| crystal | system | theory | remark | minimum segregation energy over all sites, relative to a substitutional site in bulk Cu (negative if bound) [eV] |
|---|---|---|---|---|
| Cu (fcc) sigma-7 (321)[$\bar{1}$11] symmetric tilt grain boundary with Mn solute | 1 solute atom per 0.96 nm² | PBEsol | the same calculation in r2SCAN missed its lab check | -0.24 |